Computed values

At the LAK on r²SCAN geometries level, an O atom (bonded to 2 Ga and 1 Zn; 3.92 Å from the defect) at interstitial H (charge +1; as a hydroxyl; nearest metals Ga at 2.3 Å, Zn at 2.5 Å, Zn at 2.5 Å, In at 2.6 Å and Zn at 2.7 Å) in amorphous InGaZnO$_4$ (remark: such values missed their lab check; a learned potential made the glass) shows a quadrupole coupling C_Q of ¹⁷O of 5.55 MHz.